## Ag2GaAlO4 (#12), with the lattice vectors of Na2GaAlO4
rSCAN results
remark: doubtful
hole eff. mass (directional harmonic avg.): 0.985 m0

## Pb5Se3Te2 (#12)
DFT-PBEsol results
remark: doubtful: it relaxed to a cell whose proportions differ from the given one's by over 8%
hole eff. mass (directional harmonic avg.): 0.108 m0

## NaZnHBr2 (Pmmm), at 5 GPa
DFT-PBEsol results
hole eff. mass (directional harmonic avg.): 0.756 m0

## Mg2Zn3O5 (#44), biaxially strained by -1% in the (001) plane
DFT-r2SCAN results
hole eff. mass (directional harmonic avg.): 1.200 m0
E_strain: 0.858 meV/atom
average in-plane stress (tensile positive): -1.136 GPa